Computed values

When the reaction O-H* + SiCl4 → O-SiCl3* + HCl (first ligand exchange) on ZnO(0001) (wurtzite, hydroxylated, 5.6 bridging OH per nm²) (periodic cell with a 1.08 nm² cross section) is calculated with r²SCAN+rVV10 (remark: the polar slab has an unscreened field), the ZPE correction to E_ads (before reaction) is 0.06 eV. We ran r²SCAN+rVV10 on the reaction O-ZnCl* + H2O → O-Zn(OH)* + HCl (co-reactant's ligand exchange; following O-H* + ZnCl2 → O-ZnCl* + HCl; the grafted Zn is bonded to one O and one OH of the surface) on OH-terminated amorphous InGaZnO₄ (6.9 OH nm⁻²) (periodic cell with a 1.16 nm² cross section) (remark: one patch of a glass that a learned potential made) and found that its ZPE correction to E_ads (before reaction) is 0.11 eV and its zero-point energy correction to the reaction energy (separated reactants to separated products) is -0.04 eV. We ran r²SCAN+rVV10 on the reaction SnCl2(g) → SnCl2* (addition to dangling bonds; the Sn atom bridges the two sites) at the two atoms of one dimer (bare Ge and bare Ge) on otherwise H-covered Ge(001)-2×1 (2.56 nm² cell) (remark: one of the step's bonds has already formed) and found that its ΔZPE_ads before reaction is 0.03 eV. We ran r²SCAN+rVV10 on the etch step (*Si)(*SiH)2Si• + CCl4(g) → (*Si)(*SiH)2SiCl + CCl3(g) (the dangling bond taking Cl from CCl4) on hydrogen-terminated silicon (110) with one Si-H bond per top-layer atom (periodic slab with a lateral area of 1.25 nm²) and found that its ZPE correction to E_ads (before reaction) is 0.02 eV and its zero-point energy correction to the reaction energy from separated reactants to separated products is -0.01 eV.